Simulation summary

Q: What does r²SCAN give for an extra Be atom in amorphous W4N (relaxed from the largest voids, mean over sites) (remark: a learned potential made the glass)?
A: The magnetic moment of Be at the saddle point of the lowest-barrier hop is 0 μ_B and the nearest-neighbor distance of Be at the saddle point of the lowest-barrier hop is 1.83 Å.

Q: What does rev-vdW-DF2 give for the reaction Al(C2H5)3* → Al(C2H5)2* + C2H5* on Al-terminated γ-TiAl(110) precovered with 8.8 CH3 per nm² (surface cell area 1.37 nm²) (remark: the layer has a lower arrangement that the search missed; the surface itself rearranges; the search may have missed a lower arrangement of the layer; may include a further rebuilding of the surface; the layer is metastable)?
A: The transition-state Al–C bond length for the bond being broken is 2.69 Å, the magnitude of the imaginary frequency at the transition state in the rigid-slab approximation is 114 cm⁻¹ and the E_ZPE(TS) − E_ZPE(IS) is 0.06 eV.

Task: estimate the r²SCAN-D4//ωB97X-D3(BJ) result for WHCl₄ + H₂ → WH₂Cl₃ + HCl (gas-phase protonolysis) (remark: the same calculation in ωB97M-V missed its lab check on transition metals' reaction enthalpies; a structure keeps a stray imaginary mode; strong spin-orbit coupling is left out).
Answer: enthalpy change of the reaction at 298 K 78.1 kJ mol⁻¹

Task: estimate the HSE06 result for a vacant N site near the interface of Si₃N₄ on both polar faces of Al₀.₂₅Ga₀.₇₅N (IF 1, metal-face (0001) Al₀.₂₅Ga₀.₇₅N against Si₃N₄, depth 1.4 Å in Al₀.₂₅Ga₀.₇₅N, NN: 4 Ga) (remark: one site in one model; a metastable level; this method missed its lab check).
Answer: vertical charge transition level above the Al₀.₂₅Ga₀.₇₅N VBM (charge +3 → +2) 1.84 eV, structural relaxation energy after vertical charging, q = +3 to q = +2 1.10 eV and total mass-weighted displacement, +3/+2 4.4 amu^½ Å

Q: What does rev-vdW-DF2 give for the reaction Ir(MeCp)(cod)* → Ir(cod)* + (MeCp)* on Ir(111) precovered with 5.0 O per nm² (1.61 nm² cell, cod: 1,5-cyclooctadiene) (remark: the barrier may be too high, as the path starts above the reactants' lowest state; the saddle is mainly another motion than the bond's breaking)?
A: The transition-state Ir–C bond length for the bond being broken is 2.26 Å, the magnitude of the imaginary frequency at the transition state in the rigid-slab approximation is 47 cm⁻¹, the Q_ads^TS (Bader, net) is 0.58 e and the E_ZPE(TS) − E_ZPE(IS) is -0.14 eV.

Task: estimate the r²SCAN+rVV10 result for a surface O atom (bonded to H and Si, and to Sn of the adsorbate; donating an H bond to O; level with the adsorbate-free surface's top heavy atom) beside intact adsorbed SnCl2 on (101) face of alpha-cristobalite SiO₂ carrying 4.9 hydroxyls per square nanometre as single silanols (at a coverage of 0.61/nm²).
Answer: length of the O–H bond 0.98 Å, length of the O–Si bond 1.67 Å, O–Sn(ads) bond length 2.31 Å and H···O hydrogen-bond length (as donor) 2.15 Å

Q: What does HSE06 ΔSCF on r²SCAN geometries give for an O atom (of a hydroxyl; neighbours In at 2.20 Å (which has 4 O), Zn at 2.30 Å (5 O), In at 2.37 Å (6 O); H at 0.976 Å; 0.98 Å from the defect) at interstitial H (charge -1; as a hydroxyl; nearest metals Ga at 2.7 Å, Zn at 2.7 Å, In at 2.8 Å, In at 3.0 Å and In at 3.2 Å) in non-crystalline In–Ga–Zn oxide with [In]:[Ga]:[Zn] = 10:1:1 (remark: a learned potential made the glass; it may ionize in a larger cell; metals trap two of the electrons, and in HSE06 such forms are almost never as stable as charge +1; includes a lasting rearrangement of the glass; without the cell's charged background, about 0.2 eV higher per unit of positive charge)?
A: The ΔBE(O 1s) relative to the O mean in the defect-free film is 0.89 eV.

Task: estimate the LDA result for rock-salt CaO with 8 Sr for Ca in 16 formula units (one quasi-random cell, stress-free, space group P1, pseudocubic axes a ≤ b ≤ c) (remark: the same calculation in r2SCAN+rVV10 missed its lab check).
Answer: frequency of the soft mode polarized along a 155 cm⁻¹, b-axis soft-mode frequency 179 cm⁻¹, soft TO mode frequency for E ∥ c 174 cm⁻¹, fractional soft-mode contribution to ε_ion along a 0.14, relative weight of the soft mode in the phonon part of the permittivity (E ∥ b) 0.13 and fraction of the c-axis ionic permittivity due to the soft mode 0.21

Q: What does HSE06 ΔSCF on r²SCAN+rVV10 geometries give for a surface O atom (bonded to Hf, and to Hf of the adsorbate; level with the adsorbate-free surface's top heavy atom) beside the adsorbed product of the step O-H* + O-Hf(OtBu)3* → (O)2Hf(OtBu)2* + tBuOH (earlier: Hf(OtBu)4 binds at O-H and loses OtBu as tBuOH) on hydroxylated monoclinic HfO2(-111), with 2.3 terminal OH and 2.3 bridging OH per nm² (coverage 0.76 per nm²) (remark: its lab check passed, but had no case like this; the product may have lower forms)?
A: The binding energy Eb of the oxygen 1s level with respect to the vacuum level of the surface without adsorbates (calibrated to one measured line) is 534.46 eV and the ΔEB(O 1s) relative to the substrate line is -0.73 eV.

Task: estimate the HSE06 ΔSCF on r²SCAN+rVV10 geometries result for a Cl atom (bonded to Hf; Cl-Hf 2.30 Å) of intact adsorbed HfCl4 on bare 2×2 adatom–rest-atom reconstructed (111) face of Si (at a coverage of 0.65/nm²) (remark: not checked against measurements; the real surface's full reconstruction is left out; partly dissociated, with a bond stretched by over 18%; at best metastable, as a reacted form is lower).
Answer: Cl 2p3/2 XPS chemical shift referenced to the Cl atom bonded to Hf in the free HfCl₄ molecule -2.03 eV

Task: estimate the r²SCAN ΔSCF result for a Si dopant on an Al site adjacent to an As vacancy defect (SiAl–VAs) in B3 aluminium arsenide (charge 0, atom: As with 3 Al at 2.45 to 2.47 Å and 1 Si at 2.46 Å, 2.5 Å from the defect) (remark: such values missed their lab check; one k-point can split like atoms by about 0.3 eV).
Answer: binding-energy shift of the As 3d photoemission peak from its position in the defect-free material 0.01 eV, initial-state As 3d binding-energy shift with respect to the pristine crystal 0.12 eV and core-hole screening component of the arsenic 3d XPS chemical shift vs. the defect-free crystal -0.11 eV

Task: estimate the LAK with a full core hole on r²SCAN geometries result for an O atom (neighbours Ga at 1.92 Å (which has 4 O), In at 2.15 Å (5 O), In at 2.25 Å (6 O), In at 2.34 Å (6 O); 3.96 Å from the defect) at an O vacancy (charge +2; the missing O was bonded to 1 In and 2 Ga; nearest metals Ga at 2.1 Å, In at 2.3 Å, Ga at 2.4 Å, Ga at 3.0 Å and In at 3.5 Å) in a-In-Ga-O (cation ratio In:Ga = 1:1) (remark: such values missed their lab check; a learned potential made the glass).
Answer: change in oxygen K-edge X-ray absorption onset energy from that of the same atom without the defect 0.46 eV and shift of the intensity-weighted mean energy of the O K-edge absorption vs. the same atom with the defect absent -0.26 eV

Task: estimate the r²SCAN with a full core hole result for an O atom (neighbours In at 2.05 Å (which has 6 O), In at 2.08 Å (6 O), In at 2.10 Å (6 O)) in a-In-Ga-O (cation ratio In:Ga = 2:1) (sample 2, generated by quenching, no defect introduced, smeared by 1 eV, energy axis anchored to the peak position measured for ZnO) (remark: not checked against measurements; a learned potential made the glass).
Answer: oxygen K-edge photoabsorption cross section at peak 1 of 4 0.82 Mb, O K-edge XAS peak cross-section (peak 2 of 4) 0.78 Mb, O K-edge XANES intensity at the top of peak 3 of 4 (as a cross section) 0.78 Mb and oxygen K-edge X-ray absorption cross section at peak 4 of 4 0.34 Mb

Q: What does LAK with a full core hole on r²SCAN geometries give for an O atom (neighbours Zn at 1.86 Å (which has 4 O), In at 2.03 Å (5 O), In at 2.12 Å (5 O); 2.11 Å from the defect) at an O vacancy (charge +2; the missing O was bonded to 3 In; nearest metals In at 2.1 Å, In at 2.1 Å, In at 2.7 Å, Zn at 3.0 Å and In at 3.8 Å) in amorphous In-Zn oxide (In:Zn = 5:1) (1 eV broadening, energy scale calibrated to ZnO's measured peak) (remark: such values missed their lab check; a learned potential made the glass)?
A: The leading-edge position of the O K-edge XAS at σ_abs = 0.25 Mb is 531.56 eV, the absorption-weighted mean photon energy ⟨E⟩ at the O K edge from 528 to 548 eV is 538.48 eV, the 1st peak energy in O K-XANES (of 2 peaks) is 534.2 eV and the energy position of oxygen K-edge XANES peak 2 of 2 is 538.1 eV.

Q: What does PBEsol on r²SCAN geometries give for La on Hf's site (2.7 Å into the amorphous HfO2 from the electrode's outer plane; nearest its centre are La at 0.0 Å, O at 2.3 Å and O at 2.3 Å) in a stack of amorphous HfO2 between Ti3AlC(001) electrodes (remark: atoms' shifts narrowly missed their lab check; one small model of the interface; the stack's own moments are left out)?
A: The defect-induced ΔEB(O 1s) (initial state, averaged over 2 atoms 2.3 Å from the defect center) is -0.32 eV, the O 1s ΔBE due to the defect (initial state, single atom, r = 2.4 Å from the defect centre) is -0.30 eV, the defect-induced chemical shift of the oxygen 1s binding energy (initial state, one atom, lower-valued of 2 environments at 2.5 Å from the defect centre) is -0.34 eV, the initial-state ΔBE(O 1s) due to the defect (single atom, higher ΔBE of 2 site types 2.5 Å from defect center) is -0.27 eV, the O 1s ΔBE due to the defect (initial state, single atom, r = 3.1 Å from the defect centre) is 0.13 eV and the Al 2p ΔBE due to the defect (initial state, single atom, r = 3.2 Å from the defect centre) is 0.00 eV.

Task: estimate the rev-vdW-DF2 result for an ordered monolayer of the phosphonic acid C11H25O4P (R-PO(OH)2 → RPO3H* + ½ H2, R = 11-hydroxyundecyl) on clean nickel (111) surface (4.81 molecules/nm², 1 per cell) (remark: this kind of calculation missed its lab check).
Answer: film thickness from the topmost atom of the uncoated substrate to the topmost atom of the monolayer, ignoring hydrogen 17.2 Å

Task: estimate the HSE06 on r²SCAN geometries result for a Zn atom (bonded to 4 O; to 5 O without the defect; 2.28 Å from the defect) at an O vacancy holding one H (charge -1; as H on metal; the missing O was bonded to 1 Ga and 3 Zn; nearest metals Ga at 1.7 Å, Zn at 1.8 Å, Zn at 2.3 Å, Zn at 2.6 Å and Zn at 3.1 Å) in amorphous Ga-Zn oxide (Ga:Zn = 1:5) (remark: such values missed their lab check; a learned potential made the glass; it may ionize in a larger cell; metals trap two of the electrons, and in HSE06 such forms are almost never as stable as charge +1).
Answer: C_Q (e²qQ/h) of ⁶⁷Zn 23.2 MHz

Q: What does LAK on r²SCAN geometries give for a Ga atom (bonded to 4 O; 3.94 Å from the defect) at interstitial H (charge +1; as a hydroxyl; nearest metals Ga at 2.4 Å, In at 2.7 Å, Ga at 3.0 Å, Zn at 3.1 Å and Ga at 3.4 Å) in non-crystalline In–Ga–Zn oxide with [In]:[Ga]:[Zn] = 1:4:1 (remark: such values missed their lab check; a learned potential made the glass)?
A: The ⁷¹Ga quadrupolar coupling constant C_Q is 17.2 MHz.

Task: estimate the rev-vdW-DF2 result for the reaction CoCp(CO)2(g) + 1/2 CH3CH(CH3)OH(g) → Co(s) + CpH(g) + 1/2 CH3C(CH3)O(g) + 2 CO(g) (remark: this method missed its lab check, putting depositions too far uphill).
Answer: electronic contribution to the reaction energy 2.12 eV, free energy of reaction, ΔGr, at 200 °C and a partial pressure of 1 bar for each gas 0.49 eV, free energy of reaction, ΔGr, at 300 °C and a partial pressure of 1 bar for each gas 0.19 eV and free energy of reaction, ΔGr, at 400 °C and a partial pressure of 1 bar for each gas -0.11 eV

Task: estimate the RPBE//rev-vdW-DF2 result for the reaction AlH3Cl* → AlH3* + Cl* on Al/Ru-terminated RuAl(110) (remark: this method puts whole depositions too far uphill).
Answer: reaction energy relative to isolated adsorbed species, without coadsorbate interactions -0.09 eV

Q: What does r²SCAN on rescaled PBEsol geometries give for a substrate-free layer, 0.68 nm thick, parallel to the (111) plane of platinum (Fm3̄m) (3 atomic planes, ordered array of 7.5 F adatoms per nm² on the upper surface, at 300 K, current flow in the [101̄] direction) (remark: not checked against measurements)?
A: The width-normalised Sharvin conductance GSh/W is 13.0 G₀/nm, the area-specific ballistic conductance G_bal/A is 1.47 ×10¹⁵ S/m², the area-normalized ballistic conductance relative to bulk is 0.725, the σ/σ_bulk in the constant relaxation time approximation with τ = τ_bulk is 0.604 and the ballistic conductance normalised by that of the bare film for the same transport direction is 0.818.

Q: What does r²SCAN+rVV10 give for a 6-atom Rh cluster on bare IrO2(110) (lowest form found, unreacted with the surface) (remark: this method missed its lab check; the thin slab distorts)?
A: The −E_form per atom of the adsorbed cluster, relative to isolated adatoms (positive = stable) is 0.77 eV, the detachment energy of one atom to an isolated adatom is 0.52 eV, the ΔE per atom relative to bulk metal is 1.06 eV, the binding energy per atom relative to free atoms (positive = bound) is 4.72 eV, the E_frag (4 + 2 atoms, fragments adsorbed) is 0.56 eV and the E_frag (3 + 3 atoms, fragments adsorbed) is 1.48 eV.

Q: What does r²SCAN on HSE06 geometries give for a vanadium dopant on a Zr site in monoclinic zirconium oxide (charge +2, spin 1/2, about C1 symmetry, nucleus: O with 3 Zr at 2.05 to 2.16 Å, 2.61 Å from the atom with the most spin) (remark: a lower, rearranged state exists; in a test radical the isotropic part was over 25% off the all-electron value)?
A: The isotropic ¹⁷O HFCC is -17.0 MHz and the axial component of the ¹⁷O hyperfine tensor, (A∥ − A_iso)/2 is -16.9 MHz.

Q: What does TASK on r²SCAN geometries give for InSb:Ca (F-43m, N_Ca = 4.5×10²⁰ cm⁻³, 3.12% of In sites) (ordered doping with neutral centers, lattice parameters constrained to undoped r2SCAN+rVV10 values, excluding spin-orbit coupling) (remark: the same calculation in HSE06 missed its lab check)?
A: The calculated Eg(doped) − Eg(undoped), taken between host-like band edges is 0.095 eV.

Task: estimate the HISS result for interstitially incorporated H close to where an amorphous HfO₂ film meets a single layer of WS₂ (0.4 Å on the monolayer WS₂ side of interface 1, bonded to 1 oxygen at charge +1 but to 1 hafnium at charge -1) (remark: one site in one model; its depth differs with its charge; the same calculation in HSE06 missed its lab check).
Answer: effective Hubbard correlation energy U of the defect at charge 0 -3.46 eV

Task: estimate the r²SCAN+rVV10//rev-vdW-DF2 result for the dissociation of adsorbed MoO₂F₂ into adsorbed MoOF₂ and O on Al-precovered Mo(110) (14.3 Al atoms per nm²) (surface cell area 1.12 nm²) (remark: the same calculation in rev-vdW-DF2 missed its lab check on clean surfaces' barriers; an adsorbed state may be short-lived; it may split as it lands).
Answer: activation energy from the adsorbed reactant 0.70 eV

Q: What does RPBE//rev-vdW-DF2 give for the elementary step cyclo[C(C(CH)(CH₃))CHCHC(CH₃)(O)CHCH]* -> cyclo[C(C(CH)(CH₃))CCHC(CH₃)(O)CHCH]* + H* on the Ru(101̄1) surface?
A: The activation energy from the adsorbed reactant is 0.36 eV.

Task: estimate the r²SCAN result for K on Ta's site in Ta3N5 (Cmcm) (on the 8f site with 6 N neighbours at a mean 2.09 Å) (remark: a lower state may be missing).
Answer: unpaired electron count at charge -4 0.0

Task: estimate the PBEsol on HSE06 geometries result for antisite N on the B sublattice adjacent to an O dopant on a N site (NB–ON) in h-boron nitride (P6₃/mmc) (at the measured lattice, charge 0, spin 1/2, about Cs symmetry, nucleus: B with 3 N at 1.44 to 1.45 Å, 3.12 Å from the atom with the most spin, mean of 2 alike).
Answer: isotropic ¹¹B hyperfine coupling constant -0.10 MHz, ¹¹B anisotropic hyperfine constant b (A∥ = a + 2b) 0.65 MHz, CQ(¹¹B) 3.45 MHz and site spin magnetisation (Voronoi-cell integration) 0.001 electrons

Q: What does r²SCAN+rVV10 give for polar orthorhombic (Pca21) HfO2 with Nd on 6.25% of the cation sites and compensating vacancies on 1.56% of the O sites (clamped to the polar phase's (001) plane at -2% biaxial strain, in its own lowest orientation, one quasi-random Hf30Nd2O63 cell) (remark: not checked against measurements)?
A: The total energy difference with respect to the Pca2_1 ferroelectric film is -23.6 meV per formula unit.

Task: estimate the RPBE on r²SCAN geometries result for Pt diffusing by the vacancy mechanism in rhodium monosilicide (Pnma) (Si sublattice, paired with V_Si, lattice parameters b < a < c, rich limits at the elemental references or the onset of spontaneous vacancy formation, other compounds not considered) (remark: the same calculation in r2SCAN missed its lab check; an upper bound; diffusion in real samples may be far faster).
Answer: activation energy for diffusion including vacancy formation in the rhodium-rich limit 1.37 eV and activation energy for diffusion including vacancy formation in the silicon-rich limit 2.95 eV

Q: What does r²SCAN on HSE06 geometries give for a C dopant on a N site adjacent to antisite N on the O sublattice (CN–NO) in disilicon dinitride oxide (Cmc2₁) (charge +1, spin 1/2, about C1 symmetry, nucleus: Si with 1 O at 1.62 Å and 3 N at 1.72 to 1.76 Å, 5.57 Å from the atom with the most spin) (remark: the isotropic part lacks core polarization)?
A: The ²⁹Si isotropic hyperfine coupling constant is -8.81 MHz and the anisotropic HF interaction constant b for ²⁹Si (defined by A∥ = a + 2b) is -0.98 MHz.